Calculated properties

compound; symmetry; system; method; formation enthalpy [eV]
TaNb5As6; P-6m2; neutral arsenic monovacancy (V_As) (site 3 of 3), 36-atom cell, from the pure elements; SevenNet-l3i5 (machine-learned potential); 3.3